hexagonal WMoSe2Te2 in P-6m2 was studied in rev-vdW-DF2, where its computed maximum bandgap in the neighbourhood of the Fermi energy equals 0.454 eV and its computed gap between the highest occupied and lowest unoccupied levels equals 0.454 eV.
Within DFT-PBE, rock salt zirconium mononitride in Fm-3m is found to have a density of electronic states g(E) within roughly 0.4 eV on either side of the Fermi level of 0.326 states/eV per atom.
Within PBEsol+D3(BJ), a sheet of Sb2Te2S is found to have an ionization potential of 4.93 eV.
Sn_Cd in tetragonal ordered PtCd0.5Zn0.5 in P4/mmm (1 in 8) was studied in DFT (LDA), where its density of electronic states g(E) within roughly 0.4 eV on either side of the Fermi level equals 0.221 states/eV per atom.
Neutral V_Co (site 3 of 4) in Th2Zn17-type Th2Co17 (38-atom cell, Co-rich) was studied in DFT-r2SCAN, where its E_form equals 1.59 eV.
hexagonal diamond elemental tin was studied in DFT-PBEsol, where its length of lattice vector a equals 4.613 Å and its c-axis lattice parameter equals 7.573 Å.
Al_Si (site 4 of 10) in rhombohedral Ge2Si5 in R3m (1 in 30) was studied in optB88-vdW (remark: doubtful: it includes the strain energy of another functional's geometry), where its substitution energy E_sub equals 0.29 eV.
Within DFT-PBEsol, tetragonal ordered CdS0.5Se0.5 in P4/mmm (remark: doubtful) is found to have a density of electronic states g(E) within roughly 0.4 eV on either side of the Fermi level of 0.129 states/eV per atom.